{"compound": "product complex of the gas-phase protonolysis Ti(N(CH3)2)4 + H2O2 → Ti(N(CH3)2)3(OOH) + HN(CH3)2", "system": "singlet spin state", "method": "ωB97X-D3(BJ)", "entropy at 298 K and 1 bar relative to the separated reactants [J/(mol K)]": -172.8, "N-H distance (additional bond between the two reactants) [Å]": 1.63, "N-H Mayer bond order (additional bond between the two reactants)": 0.15, "total Hirshfeld charge on the first reactant's atoms [e]": 0.13}
{"compound": "SnS2", "space_group": "P-3m1", "system": "(10-10) surface, 1T polytype, 15.9 Å slab, relaxed in the 1×1 cell, cut between atomic planes 1.06 Å apart, with S outermost on both sides", "method": "r2SCAN+rVV10", "remark": "may be a surface state", "depth of the highest filled level below the vacuum level [eV]": 7.01}